First-principles data

Sr2VBr6 (space group C2/m), temperature: 300, mass of: Br, mass: 35.5 | Boltzmann equation in r²SCAN+U+rVV10, with Br's mass set to 35.5 (remark: without scattering by spins) | κ_l,avg (300 K, BTE, r2SCAN+U, mass of one element modified): 2.35 W/mK | phonon thermal conductivity κ_ph in the best heat-conducting direction at 300 K with the mass of one atomic species altered (Boltzmann transport, r2SCAN with a Hubbard U correction): 3.33 W/mK | r2SCAN+U BTE phonon thermal conductivity κ_ph in the direction of poorest heat conduction at 300 K, with one element's atomic mass changed: 1.29 W/mK | average isotopically pure lattice thermal conductivity at 300 K (BTE, r2SCAN+U, atomic mass of one element modified): 2.35 W/mK | κ_L along a at 300 K (r2SCAN+U BTE, one element's mass changed): 1.94 W/mK | r2SCAN+U phonon thermal conductivity in the b direction at 300 K from the Boltzmann transport equation with one element's atomic mass changed: 3.33 W/mK
CuCr2O4 (space group I41/amd), temperature: 300, mass of: Cu, mass: 8.0 | Boltzmann equation in r²SCAN+U, with Cu's mass set to 8 (remark: without scattering by spins) | κ_l,avg (300 K, BTE, r2SCAN+U, mass of one element modified): 15.87 W/mK | phonon thermal conductivity κ_ph in the best heat-conducting direction at 300 K with the mass of one atomic species altered (Boltzmann transport, r2SCAN with a Hubbard U correction): 16.73 W/mK | r2SCAN+U BTE phonon thermal conductivity κ_ph in the direction of poorest heat conduction at 300 K, with one element's atomic mass changed: 14.16 W/mK | ratio of κ_ph in the most conductive direction to that in the least conductive at 300 K with one element assigned a different mass (BTE, r2SCAN with Hubbard U): 1.18 | average isotopically pure lattice thermal conductivity at 300 K (BTE, r2SCAN+U, atomic mass of one element modified): 15.95 W/mK | κ_L along a at 300 K (r2SCAN+U BTE, one element's mass changed): 16.73 W/mK